- 4H-SiC in P63mc, Mg on C's site, 4H polytype, quasi-cubic (k) C site, charge +4, Mg relaxed off the site, like an interstitial beside a vacancy: DFT (r2SCAN) displacement of Mg from the lattice site 1.01 Å